| Formula | Case | Theory | Remark | Result |
|---|---|---|---|---|
| amorphous SiO2 with 4.1 OH/nm² | HfI4 adsorbed on a full inhibitor layer of (dimethylamino)trimethylsilane (bound by SiMe3(NMe2) + H* → SiC3H9* + C2H7N; 2.8 per nm²), 1.45 nm² cell | transition-state theory on ωB97M-V//r2SCAN+rVV10 | not checked against measurements; one patch of a glass that a learned potential made; the slab has a lower form; with estimated vibrations | log10 of the rate constant for non-dissociative desorption in s⁻¹ at 150 °C 12.5 |
| amorphous 1:3:2 indium-gallium-zinc oxide | random atom, defect-free | r2SCAN ΔSCF | not checked against measurements; a learned potential made the glass | site-averaged Zn 2p CLS in 5-fold oxygen coordination (6 sites, site BE minus mean Zn BE in the defect-free film) 0.00 eV |
| amorphous Ga-Zn mixed oxide with a molar Ga-to-Zn ratio of 2:1 | Ga atom (bonded to 4 O; to 5 O without the defect; 1.90 Å from the defect) at an O vacancy (charge +2; the missing O was bonded to 1 Ga and 2 Zn; nearest metals Ga at 1.9 Å, Zn at 2.9 Å, Ga at 2.9 Å, Zn at 3.0 Å and Zn at 3.1 Å) | r²SCAN | not checked against measurements; a learned potential made the glass; without the cell's charged background, about 0.2 eV higher per unit of positive charge; with the core hole its sign may differ | ΔE_B(Ga 1s, initial state) with respect to the pristine-film Ga average -0.18 eV; Ga 1s binding energy shift in the initial-state approximation, relative to the same atom without the defect 0.48 eV |
| gas-phase dissociative ionization e⁻ + MoCp2(OH) → MoCp2 + OH⁺ + 2 e⁻ | - | ωB97M-V//ωB97X-D3(BJ) | not checked against measurements | 0 K thermochemical threshold energy 16.11 eV |
| the aqueous cleavage of the In-N bond of [In(OH)3-NH2]⁻ (a cluster model of InN in an alkali) by HF with H3O⁺ | 3 further explicit waters, etchant at 1 mol/L, its parts already together, a path on which the metal first binds the new group | ωB97M-V/SMD//B3LYP-D4 | this method missed its lab check; includes the metal's uptake of water; the metal may hold too few waters | ΔG of the reactant complex vs. separated reactants (25 °C) -171.3 kJ mol⁻¹; relative Gibbs energy of TS1 (In-F formation, 25 °C, separated reactants taken as zero) -143.2 kJ mol⁻¹; free energy at 25 °C of the intermediate with the bond unbroken and a new non-aqua ligand on the metal centre, relative to the isolated reactants -177.4 kJ mol⁻¹; free energy of the second transition state (In–N bond breaking) relative to the isolated reactants at 25 °C -130.4 kJ mol⁻¹; Gibbs free energy of the product complex relative to the separated reactants at 25 °C -157.5 kJ mol⁻¹ |
| Mo(110), with half a layer of O in threefold hollows (2×1) | band of the symmetric Mo-O stretch of O bonded to three Mo (mixed with the motion of the slab's own bonds; 8 modes per cell), 1.1 nm² cell | PBEsol | not checked against measurements | per-cell infrared absorption intensity for light polarized normal to the surface 34 km/mol |
| saddle point for the gas-phase SiHCl3 + (CH3)2NNH2 → SiCl3NHN(CH3)2 + H2 protonolysis reaction | singlet path | ωB97X-D3(BJ) | - | imaginary frequency magnitude 1515 cm^-1; additional inter-reactant Si–H bond distance 1.83 Å; Mayer bond order of the additional Si–H bond between the two reactants 0.20; overall charge on the first reactant's atoms by Hirshfeld (stockholder) partitioning -0.19 e |
| the reaction CH3C(CH2)CH2* → CH3C(CH)CH2* + H* on W(110) | - | rev-vdW-DF2 | - | length of the breaking C-H bond in the transition state 1.74 Å; magnitude of the imaginary vibrational wavenumber at the saddle point, slab kept rigid 701 cm^-1; transition-state net Bader charge of the adsorbate -1.15 e; zero-point energy correction to the forward activation energy -0.14 eV |
| SiH4 adsorbed on Rh(111) already carrying 6.0 Cl adatoms per square nanometre | 1.01 nm² cell | rev-vdW-DF2 | a pose with a barely broken bond is lower; an adsorbed state may be short-lived; it may split as it lands | shortest interfacial Si–Rh bond, adsorbate Si to surface Rh 2.35 Å; shortest interfacial H–Rh bond, adsorbate H to surface Rh 1.61 Å; longest Si-H bond length in the adsorbate 1.88 Å |
| one hydrogen atom at an oxygen vacancy site in amorphous InGaZnO4 with a low density of 5.53 g/cm³ | mean over sites | HISS + transition-state theory with r2SCAN prefactors | a learned potential made the glass; not checked against measurements | order of magnitude (log10) of the per-second rate of the lowest-barrier H hop among the metals at 100 °C, charge state +1 -8.1; order of magnitude (log10) of the per-second rate of the lowest-barrier H hop among the metals at 250 °C, charge state +1 -1.9; order of magnitude (log10) of the per-second rate of the lowest-barrier H hop among the metals at 400 °C, charge state +1 1.6 |
| transition state of the gas-phase protolysis RuCp2 + N2H4 → Ru(NH2NH)Cp + CpH | singlet path | ωB97X-D3(BJ) | - | breaking Ru–C bond length 2.34 Å; Mayer bond order for the Ru-C bond being cleaved 0.93; breaking H–N bond length 1.31 Å; Mayer bond order for the H-N bond being cleaved 0.36; r(Ru–N) for the bond being formed 2.06 Å; Mayer bond order (MBO) of the Ru–N bond being formed 0.94 |
| Hf0.5Zr0.5O2/SiO2/Si(001) | Hf atom (bonded to 6 O at 2.00 to 2.13 Å; 3.8 Å into the amorphous Hf0.5Zr0.5O2 from the SiO2/Hf0.5Zr0.5O2 interface nearest the channel's lower face) in a stack | PBEsol ΔSCF on HSE06 geometries | atoms' shifts narrowly missed their lab check; one small model of the interface; a final state kept from drawing electrons into an empty level; the frozen core made Hf's shifts 21% too large in test molecules | ΔE_B(Hf 4f) referenced to the average line position inside the a-Hf0.5Zr0.5O2 layer -0.31 eV; Hf 4f binding energy shift without final-state screening, measured from the average line inside the amorphous Hf0.5Zr0.5O2 -0.36 eV; Hf 4f binding-energy shift due to final-state effects (reference: average line inside the amorphous Hf0.5Zr0.5O2 film) 0.05 eV |